DFT results

Formula, Case, Theory, Remark, Result
H/diamond(111) (one H on each outermost C), "band of the umbrella of CH3 bonded to N (mixed with the antisymmetric deformation of CH3 bonded to N; 6 modes per cell) at the reacting site after the step C-H* + Hf(NMe2)4 → C-Hf(NMe2)3* + HNMe2, 0.9 nm² surface cell", rev-vdW-DF2, not checked against measurements; the product may have lower forms, IR intensity per cell with the field normal to the surface 0.1 km/mol
rutile TiO2, "vanadium substitutional on titanium, charge -1, spin 1, about D2h symmetry, nucleus: Ti with 6 O at 1.92 to 2.02 Å, 3.54 Å from the atom with the most spin, mean of 4 alike", PBEsol on HSE06 geometries, hardly checked against measurements for such a metal, ⁴⁷Ti isotropic hyperfine coupling constant -0.52 MHz; ⁴⁷Ti anisotropic hyperfine coupling b (A∥ = a + 2b) -0.32 MHz
"amorphous mixed oxide of indium, gallium and zinc in the atomic proportions 2:3:1", "O atom (bonded to 2 In and 1 Ga at 1.80 to 2.14 Å), defect-free, melt-quenched sample 6", HSE06 on r2SCAN geometries, such values missed their lab check; a learned potential made the glass, ¹⁷O C_Q 5.17 MHz
amorphous SiBCN with 8% H and one added Sb atom, mean over the most stable site of each cell, DD-PBE0 on r2SCAN geometries, not checked against measurements; the glass is a bond-switching model; the guest binds to a flaw of the glass in some cells; inside a band, ε(4+/3+) − Ev -0.25 eV